First-principles data

cubic BN (F-43m) with a 1.56% Ge fraction on the N sublattice (1.3×10²¹ cm⁻³), periodic dopant array, charge state q = 0, cell fixed to the undoped r2SCAN lattice, local symmetry 3m, no SOC / TASK on r2SCAN geometries (remark: not checked against measurements; another form is close in energy, and other methods may prefer it) / magnetic moment per dopant 1 μB / magnetic moment on Ge 0.31 μB / magnetic moment on Ge's neighbors 0.27 μB